Simulation summary

* Nb-Ni-Ga compound NbNi9Ga2 in P4/mmm, tetragonal, biaxial ε∥ = +2%, (001) plane: PBEsol εzz (z normal to the (001) plane) -2.518 %
* Mn6SnGeC2 in P4/mmm, tetragonal, biaxial ε∥ = -3%, (001) plane: PBEsol εzz (z normal to the (001) plane) 1.638 %
* YScV2Si4S4 in I4mm, tetragonal, biaxial ε∥ = +0.8%, (001) plane: r2SCAN εzz (z normal to the (001) plane) -0.505 %
* SrFeO2 (strontium iron oxide) in P4/mmm, tetragonal, biaxial ε∥ = +0.8%, (001) plane: PBEsol εzz (z normal to the (001) plane) -0.636 %
* SmCo2Ge2 (samarium cobalt germanide) in I4/mmm, tetragonal, biaxial ε∥ = -0.8%, (001) plane: PBEsol εzz (z normal to the (001) plane) 0.847 %
* GeSc2Se2Te2 in I-4m2, +0.75% biaxial strain in the (001) plane: PBEsol εzz (z normal to the (001) plane) -0.139 %
* CaHBr (calcium hydride bromide) in P4/nmm, tetragonal, biaxial ε∥ = +1%, (001) plane: PBE+D3(BJ) εzz (z normal to the (001) plane) -2.081 %
* Ti2HfCN2 in I4mm, tetragonal, biaxial ε∥ = +2.4%, (001) plane: PBEsol εzz (z normal to the (001) plane) -1.007 %
* MnFe6Co in P4/mmm, -1% biaxial strain in the (001) plane: PBE εzz (z normal to the (001) plane) 1.143 %
* KLaSn2O6 in P4/mmm, +0.8% biaxial strain in the (001) plane: r2SCAN εzz (z normal to the (001) plane) -0.480 %
* Ba2ZrTiO6 (barium zirconium titanium oxide) in P4/mmm, tetragonal, biaxial ε∥ = -0.75%, (001) plane: PBE εzz (z normal to the (001) plane) 0.481 %
* SnSi6C7 in I-4m2, tetragonal, biaxial ε∥ = +1%, (001) plane: PBE εzz (z normal to the (001) plane) -0.707 %
* tetragonal titanium hydride, biaxial ε∥ = -1.6%, (001) plane: r2SCAN εzz (z normal to the (001) plane) 2.554 %
* CdZnC4N4S4 in I-4, tetragonal, biaxial ε∥ = -2.4%, (001) plane: PBEsol εzz (z normal to the (001) plane) 4.566 %
* Na5AuO2S in P4/mmm, -1.6% biaxial strain in the (001) plane: PBE εzz (z normal to the (001) plane) 0.773 %
* NaPd3 in I4/mmm, +2% biaxial strain in the (001) plane: PBEsol εzz (z normal to the (001) plane) -2.756 %
* Hf2ZrCN2 in I4/mmm, -1.6% biaxial strain in the (001) plane: PBE εzz (z normal to the (001) plane) 0.705 %
* double perovskite strontium magnesium tungstate in I4/m, tetragonal, biaxial ε∥ = -2%, (001) plane: PBE εzz (z normal to the (001) plane) 1.708 %
* Pb4SnSe5 in I4/mmm, +2.4% biaxial strain in the (001) plane: PBEsol εzz (z normal to the (001) plane) -0.420 %
* NaFeO2 (sodium ferrite) in C2/m, monoclinic, biaxial ε∥ = -1%, (001) plane: PBEsol εzz (z normal to the (001) plane) 0.554 %
* LaYPt4Ga4 in P4mm, +2% biaxial strain in the (001) plane: PBEsol εzz (z normal to the (001) plane) -2.929 %
* Sr3HfRuO7 (strontium hafnium ruthenium oxide) in I4mm, tetragonal, biaxial ε∥ = -0.8%, (001) plane: PBE εzz (z normal to the (001) plane) 0.546 %
* Ba2ScNbO6 in P4/mmm, -2% biaxial strain in the (001) plane: PBEsol εzz (z normal to the (001) plane) 1.331 %
* tetragonal CuMnAs in P4/nmm, -3% biaxial strain in the (001) plane: PBE εzz (z normal to the (001) plane) 2.160 %
* rutile-type magnesium fluoride, biaxial ε∥ = +3%, (001) plane: PBE εzz (z normal to the (001) plane) -1.621 %
* Pb3S2Se in I4/mmm, tetragonal, biaxial ε∥ = +0.5%, (001) plane: PBEsol εzz (z normal to the (001) plane) -0.099 %
* Ga4PAs3 in I-42m, tetragonal, biaxial ε∥ = -4.5%, (001) plane: PBE εzz (z normal to the (001) plane) 3.718 %
* In2AsN in P-4m2, tetragonal, biaxial ε∥ = -2%, (001) plane: r2SCAN εzz (z normal to the (001) plane) 2.658 %
* NaKNiF4 in I4mm, -2.4% biaxial strain in the (001) plane: PBEsol εzz (z normal to the (001) plane) 1.528 %
* WMoO6 in P4/nmm, +0.5% biaxial strain in the (001) plane: r2SCAN εzz (z normal to the (001) plane) -0.530 %
* In2PAs in P-4m2, tetragonal, biaxial ε∥ = +1.5%, (001) plane: PBE εzz (z normal to the (001) plane) -1.663 %
* Al4P3As in I-42m, tetragonal, biaxial ε∥ = -1%, (001) plane: PBEsol εzz (z normal to the (001) plane) 1.020 %